DFT results

SrGeAs2 in C2/c / r²SCAN+rVV10 shifted to the HSE06 gap / long-wavelength index of refraction 3.26 / electronic dielectric constant 10.6 / 589 nm refractive index 3.91 / long-wavelength birefringence 0.195 / Δn at 589 nm 0.426 / direct absorption onset at α = 1 μm⁻¹ 1.39 eV
NaGa(CO3)2 in R-3 / r²SCAN shifted to the HSE06 gap / long-wavelength index of refraction 1.66 / electronic dielectric constant 2.76 / 589 nm refractive index 1.68 / long-wavelength birefringence 0.202 / Δn at 589 nm 0.212 / Abbe number 60
Li6AsP in P-6m2 / DFT (r2SCAN) / hole eff. mass (ab plane) 0.69 m_0 / mh* along c 2.8 m_0
Y3Cu2Ga in P-3m1 / DFT (r2SCAN) / modulus of rigidity 36.0 GPa / Young's modulus of elasticity 92.8 GPa / Poisson's ratio (μ) 0.29 / density 5.95 g/cc / bulk modulus B 73.4 GPa / universal anisotropic index 0.15
Cs2SiTeSeS in C2/m / r²SCAN+rVV10 / mean atomic volume 37.6 Å3/atom
NaInP2O7 in C2 / DFT (r2SCAN) / VB1–VB2 splitting 0.19 eV
Y4Cu2Ga5 in P2/m / DFT (r2SCAN) / ρλ along the worst axis 23.6 ×10⁻¹⁶ Ω m²
ZnScCrS4 in Imma / DFT (r2SCAN) / AFM–PM transition temperature TN 53 K / T_ord (mean field) 89 K / Curie–Weiss θ 19 K / magnon bandwidth 29 meV / largest spin-wave velocity 4.7 km s⁻¹ / lowest magnon velocity 2.4 km s⁻¹